{"formula": "GeO6Ti2", "sg": "P4_2/mnm", "xc": "DFT-r2SCAN", "formation enthalpy [eV per atom]": -2.79}
{"formula": "Co2VTe2", "sg": "Pnma", "xc": "r2SCAN+rVV10", "formation enthalpy [eV per atom]": -0.13}
{"formula": "AlFe14Si", "sg": "P4/mmm", "xc": "DFT-r2SCAN", "formation enthalpy [eV per atom]": -0.05}
{"formula": "B2GaO6Sc", "sg": "R-3", "xc": "DFT-r2SCAN", "formation enthalpy [eV per atom]": -2.80}
{"formula": "I4NbOTl", "sg": "C2", "xc": "r2SCAN+rVV10", "formation enthalpy [eV per atom]": -1.08}
{"formula": "Sr3Rh4Sn4", "sg": "I-43m", "xc": "DFT-r2SCAN", "formation enthalpy [eV per atom]": -0.70}
{"formula": "BaO9Ti4", "sg": "Pmmn", "xc": "r2SCAN+U", "formation enthalpy [eV per atom]": -3.35}
{"formula": "ZrAg20Au15", "sg": "Pmm2", "xc": "DFT-r2SCAN", "formation enthalpy [eV per atom]": -0.07}
{"formula": "Cu2Y2Zn", "sg": "Immm", "xc": "DFT-PBEsol", "formation enthalpy [eV per atom]": -0.28}
{"formula": "La8N14OSi5", "sg": "P-1", "xc": "DFT-r2SCAN", "formation enthalpy [eV per atom]": -1.71}
{"formula": "NaS4Sc3", "sg": "R-3m", "xc": "DFT-r2SCAN", "formation enthalpy [eV per atom]": -2.06}
{"formula": "CuSe", "sg": "Cmcm", "xc": "DFT-r2SCAN", "formation enthalpy [eV per atom]": -0.19, "measured": "formation enthalpy = -36.8 kJ/mol (β, 298 K)"}